First-principles data

| crystal | symmetry | functional | remark | formation energy [eV per atom] | experiment |
|---|---|---|---|---|---|
| monoclinic GaLa2SbTe6 | Cm | r²SCAN+D3(BJ)-ATM | - | -0.91 | - |
| Ti2ZnGa | P4/mmm | LDA | - | -0.42 | - |
| tetragonal AlNi2Ti | P4/mmm | PET-OMat-S (machine-learned potential) | - | -0.52 | - |
| tetragonal AlKSiO4 | I-4 | HSE06 | - | -2.93 | AlKSiO4 (kalsilite, P63): formation enthalpy -2111.8 kJ/mol (298 K) |
| tetragonal SnAlNaTe4 | I-4 | PET-OMat-S (machine-learned potential) | - | -0.46 | - |
| orthorhombic Al2InPAs2 | Immm | vdW-DF3-opt2 | - | -0.19 | - |
| trigonal ordered SnS0.75Se0.75Te0.5 | P3m1 | LDA | doubtful: it includes the strain energy of another functional's geometry | -0.26 | - |
| monoclinic Mg4PbS3Se2 | C2/m | r2SCAN | - | -1.36 | - |
| K2NiBr5 | I4mm | HSE06 | - | -1.26 | - |
| Ta4GeSi | I422 | HSE06 | doubtful: it includes the strain energy of another functional's geometry | -0.53 | - |
| cubic PtRhMnSc | F-43m | r2SCAN | - | -0.93 | - |
| monoclinic NbRb2CsSe3Te | Cm | vdW-DF3-opt2 | - | -1.06 | - |
| In4AsSb3 | Pmm2 | HSE06 | - | -0.25 | - |
| orthorhombic ordered Cd0.5Hg0.5S0.25Se0.25Te0.5 | Amm2 | PET-OMAD-S (machine-learned potential) | - | -0.30 | - |
| CaPt3ZnAl | P2/m | PBEsol | - | -0.80 | - |
| tetragonal WCrV | I4mm | HSE06 | - | 0.24 | - |